formula & symmetry & system & method & remark & highest phonon wavenumber at q = 0 (without LO–TO splitting) [cm⁻¹] \\
\hline
rhombohedral europium oxyfluoride & - & - & DFT-PBEsol & without LO-TO splitting & 421 \\
orthorhombic InGaNBi & #31 & with the lattice vectors of InGaNSb & DFT-PBEsol & without LO-TO splitting & 547 \\
rhombohedral lanthanum sulfide iodide & #166 & - & rev-vdW-DF2 & without LO-TO splitting & 256 \\
rhombohedral ordered Rb0.8Li0.2H & #166 & - & DFT-PBEsol & without LO-TO splitting & 799 \\
FePd & I41/amd & -0.5% biaxial strain in the (001) plane & MEAM (force field) & without LO-TO splitting & 207 \\
InAl3As2Sb2 & R3m & +3% biaxial strain in the (0001) plane & DFT-r2SCAN & without LO-TO splitting & 357 \\
trigonal MgSnSeO6 & #149 & - & DFT (LDA) & without LO-TO splitting & 667 \\
tetragonal MgInZr8Au2 & #139 & - & DFT-HSE06 & without LO-TO splitting & 263 \\